{"compound": "Ru substituting for W at the (103)[010] symmetric tilt grain boundary in C11b WSi2", "system": "one solute atom per 1.00 nm²", "method": "DFT (r2SCAN)", "remark": "not checked against measurements", "energy change on moving the solute from a substitutional site in bulk WSi2 to the most stable segregation site [eV]": -0.39}